With DFT (r2SCAN), we obtain for Ca3PdAu3 in #12 a ⟨V_Bader⟩(Ca) of 14.3 Å^3, a ⟨V_Bader⟩(Pd) of 24.5 Å^3 and a ⟨V_Bader⟩(Au) of 32.6 Å^3.